Formula	Symmetry	Case	Functional	Remark	Result
NbSi₂	P6₂22, hexagonal	K-for-Si substitution, chemical-potential range limited by precipitation of the pure elements or by vacancies forming spontaneously, without other compounds as competing phases	RPBE on r2SCAN geometries	not checked against measurements	heat of solution of bulk potassium at the Nb-rich limit 5.67 eV; heat of solution of bulk potassium at the Si-rich limit 6.46 eV
TiAlN₂	I4₁/amd, tetragonal	Mg-for-Ti substitution, alloy with an ordered atomic arrangement	optB86b-vdW on r2SCAN geometries	not checked against measurements	heat of solution of magnesium (references: bulk Mg and bulk Ti) 1.03 eV
Nb₂N	P3̄1m, trigonal	Pd-for-N substitution, lowest-energy inequivalent site, rich limits bounded by the elemental phases or spontaneous vacancy formation, competing compounds not considered	RPBE on r2SCAN geometries	not checked against measurements	heat of solution of bulk palladium at the Nb-rich limit 4.02 eV; heat of solution of bulk palladium at the N-rich limit 6.46 eV